We ran DFT (r2SCAN) on Na2ZnGe [Cmcm] and found that its DOS at the Fermi level is 0.059 per eV per atom. We ran DFT (r2SCAN) on Nb4InB2P [P-6m2] and found that its color coordinate L* is 75, its a* is 0.00, its CIE b* is -1 and its metric chroma C*ab is 1. When SrAg2RuCl8 [P-1] is calculated with r²SCAN+rVV10, the minimum ruthenium–chlorine bond distance d_min is 2.30 Å, the minimum silver–chlorine bond distance d_min is 2.55 Å and the minimum strontium–chlorine bond distance d_min is 2.87 Å. We ran r²SCAN+U on CrHfNbO6 [No. 102] and found that its unsigned on-site spin magnetic moment (Cr, w/ SOC) is 2.44 μ_B.